Calculated properties

GLLB-SC predicts that AgYS2 in R-3m, no. 166 (remark: doubtful) has a hole conductivity effective mass (directional harmonic mean) of 0.637 m_0.
GGA-PBE gives Ge2InSbTe5 in Cm, no. 8 (remark: doubtful: the gap is so narrow that the bands may be inverted) a hole conductivity effective mass (directional harmonic mean) of 0.487 m_0.
r2SCAN+rVV10 predicts that Zr3N4 in I-43d, no. 220 has a hole conductivity effective mass (directional harmonic mean) of 1.256 m_0.
vdW-DF-cx gives ordered Mg0.6Zn0.4O in R-3m, no. 166 a hole conductivity effective mass (directional harmonic mean) of 1.114 m_0.
GGA-PBE gives LN-type ZnTiO3 (+1.5% uniaxial deformation along [1-100], cell otherwise fixed) a hole conductivity effective mass (directional harmonic mean) of 1.983 m_0, an elastic strain energy of 1.881 meV/atom and a σ_uniaxial (tensile > 0) of 4.136 GPa.
r2SCAN+D4 gives AgNO2 in Imm2, no. 44 a hole conductivity effective mass (directional harmonic mean) of 1.623 m_0.
r2SCAN+D3(BJ) gives Sn5MgO6 in P4mm, no. 99 ((001) plane strained biaxially by +0.75%) a hole conductivity effective mass (directional harmonic mean) of 1.417 m_0, an elastic strain energy of 1.019 meV/atom and a mean in-plane stress (negative in compression) of 1.400 GPa.
GLLB-SC gives ordered Ga0.5Al0.5P in P3m1, no. 156 a hole conductivity effective mass (directional harmonic mean) of 0.344 m_0.
GGA-PBE gives ordered SnGe0.5Si1.5N4 in Pm, no. 6 (sheared by +2.25% between the [010] and [100] axes) (remark: doubtful) a hole conductivity effective mass (directional harmonic mean) of 1.586 m_0.
GGA-PBE gives Ge3HfSn2O9 in P4mm, no. 99 (lattice parameters set to Ge3HfTi2O9 values) a hole conductivity effective mass (directional harmonic mean) of 0.990 m_0.
GGA-PBEsol gives CdSnSi2O7 in C2, no. 5 ((001) plane strained biaxially by -1.5%) a hole conductivity effective mass (directional harmonic mean) of 1.998 m_0.
GGA-PBEsol gives La2Zr2O7 pyrochlore (-2.4% uniaxial deformation along [001], cell otherwise fixed) a hole conductivity effective mass (directional harmonic mean) of 0.802 m_0, an elastic strain energy of 7.649 meV/atom and a σ_uniaxial (tensile > 0) of -6.954 GPa.